Task: estimate the PBE result for PbCuH4 in #123.
Answer: near-Fermi-level density of states (DOS, window half-width ≈ 0.2 eV) 0.218 states/eV per atom

Task: estimate the PBE+U result for Li2EuNdSi3 in #63.
Answer: average volume per atom 21 Å^3/atom